Task: estimate the GFN1-xTB (tight binding) result for 4H-germanium.
Answer: lowest optical phonon frequency at Γ (imaginary shown as negative) 41.64 cm^-1

Q: What does DFT-PBEsol give for Al<sub>2</sub>GaInO<sub>6</sub> (Cm, #8) (-1% biaxial strain in the (010) plane)?
A: The largest Ga–ligand distance in the first coordination shell is 2.101 Å and the ε<sub>zz</sub> (z normal to the (010) plane) is 0.641 %.